OFR2 gives a neutral Ti monovacancy (next to 3 C, 2 N and 1 O) in Ti₈C₄N₃O (R3̄m) (supercell size: 32 atoms) an average DOS within approximately ±0.4 eV of the Fermi level of 0.284 states/eV per atom.